DFT results

Co5InRhNi in Pm by HSE06 (remark: doubtful: it includes the strain energy of another functional's geometry) => ΔE_mix vs. R3m Co5In2Ni and R3m Co5Rh2Ni -128.6 meV per atom